GaAs in F-43m, no. 216, Ca on Ga's site at the coherent twin boundary on (111), twinned by rotation, not reflection, net charge -1 / PBEsol on rescaled r2SCAN geometries (VASP) (remark: not checked against measurements; uncertain by about 0.005 eV from the potential step across the fault) / dopant segregation energy at the site closest to the fault plane, taken from the side of the polar fault with the lower dopant energy, negative values meaning segregation is favored: -0.070 eV / dopant segregation energy at the most favorable site near the fault, taken from the side of the polar fault with the lower dopant energy, negative values meaning segregation is favored: -0.095 eV
C in Fd-3m, no. 227, Ti on C's site at the coherent twin boundary on (111), charge state 0 / HSE06 on r2SCAN geometries (remark: not checked against measurements) / segregation energy at the site closest to the fault plane (negative = bound): -0.178 eV / E_seg at the most stable site near the fault, negative for binding: -0.469 eV